{"compound": "GaAlSb2", "space_group": "P-4m2", "system": "C on Al's site, an ordered alloy, with the pure elements as reservoirs", "method": "HSE06", "remark": "not checked against measurements", "defect formation enthalpy with the Fermi energy at midgap [eV]": 4.72, "thermodynamically stable charge state at EF = E_VBM + Eg/2 [e]": 1, "formation energy at the VBM for charge state +1 [eV]": 4.17, "formation energy at the VBM for charge state 0 [eV]": 4.90, "formation energy at the VBM for charge state -1 [eV]": 5.92}
{"compound": "oxygen vacancy near the a-Y2O3/a-SiO2 interface", "system": "2.7 Å into the amorphous Y2O3 from interface 1, at a site bonded to 4 Y", "method": "TASK", "remark": "one site in one model; the glass itself may hold the carrier; not converged with the cell's size; the same calculation in HSE06 missed its lab check", "-1/-2 trap level above the valence band edge of amorphous Y2O3 [eV]": 4.57}